First-principles data

BaSrCa8 (space group P4/m) / DFT (PBE) (remark: doubtful: it includes the strain energy of another functional's geometry) / energy of mixing from SrCa4 and BaCa4 in the I4/m structure 1.109 meV/atom